DFT results

[HSE06] a Si dangling bond (backed by three C) with added F near the interface of SiO2 on 4H-SiC(1-100), 0.3 Å into the 4H-SiC from interface 1 (remark: one site in one model; shallow levels aren't counted; a lower structure may be missing): stable charge state across the 4H-SiC band gap = 0.00 e